* BaMg$_{2}$As$_{2}$(0001) deposited on InSiTe$_{3}$(0001): r2SCAN+rVV10 work of interfacial separation 0.38 J/m2, d$_{min}$ (film–substrate) 2.95 angstrom, interface dipole Δ -0.34 eV
* Cu$_{2}$SnTe$_{3}$(010)/GdAlO$_{3}$(001): r2SCAN+rVV10 with HSE06 band edges (remark: this method failed a lab check: a barrier's change between two metals on one substrate; 4f levels left out) n-type Schottky barrier height 3.46 eV, p-type Schottky barrier height 3.38 eV
* Te_Si at the C49-TiSi$_{2}$(131)/Si(111) interface, 1.3×10¹⁴ per cm²: r²SCAN (remark: an idealized interface; this method failed its lab check) Φ$_{Bn}$ 0.31 eV, hole barrier height 0.47 eV
* TaAs(001) deposited on tetragonal MoO$_{2}$(001): r2SCAN+rVV10 work of interfacial separation 2.41 J/m2, d$_{min}$ (film–substrate) 2.27 angstrom, contact potential difference 0.07 eV
* LaPb$_{3}$(111) deposited on InGaO$_{3}$(0001): r2SCAN+rVV10 (remark: this method failed a lab check: work of separation) work of interfacial separation 1.01 J/m2
* Os on an a-ZrO$_{2}$ substrate: r²SCAN (remark: a learned potential made the glass; this method failed a lab check: effective work function on HfO₂) Φ$_{m}$,eff 4.460 eV
* Bi(01$\bar{1}$2)–monolayer phosphorene interface: r2SCAN+rVV10 with HSE06 band edges (remark: this method failed a lab check: a barrier's change between two contacts, against spectra) n-type Schottky barrier height 0.448 eV, p-type Schottky barrier height 1.069 eV
* α-MoB-structured WB(112)–Cd(0001) interface: r2SCAN+rVV10 work of separation (WoS) 1.72 J/m2, metal–substrate work of adhesion W$_{a}$ (not exceeding 2σ_metal) 0.92 J/m2, equilibrium wetting angle θ$_{eq}$ 0 deg, interfacial spacing d 2.24 angstrom
* TiSi$_{2}$/GaN(0001) contact: r2SCAN with HSE06 band edges (remark: this method failed its lab check) n-type Schottky barrier height 0.81 eV, p-type Schottky barrier height 2.34 eV
* Pt on an a-HfO$_{2}$ substrate: r2SCAN with HSE06 band edges (remark: a learned potential made the glass; doubtful) p-type Schottky barrier height 2.774 eV; vs expt.: Pt on HfO2: Schottky barrier for holes = 2.8 eV (film, 298 K, insulator valence band top to Pt Fermi level, XPS valence band spectra)
* a-B$_{0.7}$Al$_{0.3}$O$_{1.5}$–monolayer WS$_{2}$ interface: r2SCAN with hybrid band edges (remark: a learned potential made the glass; this method failed its lab check) CBO (insulator relative to the semiconductor) 2.328 eV, VBO (barrier for holes) 4.826 eV
* a-B$_{2}$Ti$_{2}$O$_{7}$–AlGaAs$_{2}$ interface: r2SCAN with hybrid band edges (remark: a learned potential made the glass; this method failed its lab check) CBO (insulator relative to the semiconductor) 0.359 eV, VBO (barrier for holes) 4.077 eV
* interface of SrHfO$_{3}$ with KNbO$_{3}$ grown on SrHfO$_{3}$(001): a dielectric-dependent hybrid + spin-orbit coupling band offset VBM(first layer) − VBM(second layer) -0.729 eV, calculated E$_{g}$(first layer) 6.437 eV, calculated E$_{g}$(second layer) 2.716 eV
* ErSi/Si(110) contact, with segregated As: r2SCAN with HSE06 band edges (remark: this method failed its lab check; 4f levels left out) n-type Schottky barrier height 0.42 eV, p-type Schottky barrier height 0.70 eV
* BaPd(010)/LaYO$_{3}$(100): r2SCAN+rVV10 with HSE06 band edges (remark: this method failed a lab check: a barrier's change between two metals on one substrate) n-type Schottky barrier height 2.17 eV, p-type Schottky barrier height 4.18 eV
* Ni$_{3}$Si/Ge(110) contact: r2SCAN with HSE06 band edges n-type Schottky barrier height 0.58 eV, p-type Schottky barrier height 0.07 eV
* zinc-blende BN(100)/K$_{2}$PtS$_{2}$(001) interface: r2SCAN+rVV10 with HSE06 band edges band offset VBM(film) − VBM(substrate) 0.68 eV, band offset CBM(film) − CBM(substrate) 4.06 eV
* polar orthorhombic ZrO$_{2}$(110) deposited on Pt(111): r2SCAN+rVV10 (remark: this method missed its lab check) film ε$_{∞}$,zz (z along the surface normal) 5.11
* R-3 TiNb3O6(11-20) on Fm-3m PbTe(100): r2SCAN+rVV10 work of interfacial separation 0.54 J/m2, d$_{min}$ (film–substrate) 2.40 angstrom, interface dipole Δ 0.00 eV
* fluorite-structured CoSi$_{2}$(111)–La(111) interface: r2SCAN+rVV10 interfacial spacing d 1.99 angstrom
* amorphous Zr0.6Hf0.4O2 on SiGe: r²SCAN (remark: a learned potential made the glass; this method failed its lab check) density of the insulating layer 6.857 g/cc, electronic dielectric constant of the gate insulator 4.459
* PtSi(100) deposited on Sb$_{2}$S$_{3}$(100): r2SCAN+rVV10 (remark: this method failed a lab check: work of separation) work of interfacial separation 0.98 J/m2
* a-SiO$_{2}$/largely crystalline HfO$_{2}$ stack with a dipole layer of 75% Lu/25% P oxide: r2SCAN with HSE06's opening (remark: a learned potential made the glass) calculated E$_{g}$(slab) 4.874 eV
* rutile-structured RuO$_{2}$(100)–Al(001) interface: r2SCAN+rVV10 (remark: this method failed its lab check) work of separation (WoS) 4.76 J/m2, metal–substrate work of adhesion W$_{a}$ (not exceeding 2σ_metal) 2.39 J/m2, equilibrium wetting angle θ$_{eq}$ 0 deg
* V$_{2}$Ga$_{5}$/Si(110) contact: r2SCAN with HSE06 band edges (remark: this method failed its lab check) n-type Schottky barrier height 0.73 eV, p-type Schottky barrier height 0.39 eV
* Nb$_{3}$Ge(110)/CdTe(110): r2SCAN+rVV10 with HSE06 band edges (remark: this method failed a lab check: a barrier's change between two metals on one substrate) n-type Schottky barrier height 0.03 eV, p-type Schottky barrier height 1.26 eV
* ZrB$_{2}$/SiGe(110) contact: r2SCAN with HSE06 band edges (remark: this method failed its lab check) n-type Schottky barrier height 0.57 eV, p-type Schottky barrier height 0.47 eV
* TiRu(100) deposited on ScN(100): r2SCAN+rVV10 d$_{min}$ (film–substrate) 1.99 angstrom, interface dipole Δ 0.71 eV
* Ag$_{2}$ZnSiO$_{4}$(010)/CaMg$_{2}$N$_{2}$(10$\bar{1}$1) interface: r2SCAN+rVV10 with HSE06 band edges band offset VBM(film) − VBM(substrate) -1.49 eV, band offset CBM(film) − CBM(substrate) -2.62 eV
* SrSi/ZnO(000$\bar{1}$) contact: r2SCAN with HSE06 band edges (remark: this method failed its lab check) n-type Schottky barrier height -0.38 eV, p-type Schottky barrier height 2.88 eV
* PtS$_{2}$/Mo$_{0.75}$W$_{0.25}$Se$_{2}$ bilayer: r2SCAN+rVV10 with HSE06 band edges band offset CBM(top layer) − CBM(bottom layer) -0.438 eV
* Fm-3m Cu(100) on F-43m ZnSe(100): r2SCAN+rVV10 d$_{min}$ (film–substrate) 2.39 angstrom, interface dipole Δ -1.74 eV